DFT results

Compound  Space group  Functional  Remark  Mixing energy relative to Mg2CdPCl3 and Mg2CdPI3 in the P4/mmm structure [meV per atom]
ordered Mg2CdPI2.5Cl0.5  I4/mmm  PBE  doubtful: the cell and its end members may not have kept one structure  23.61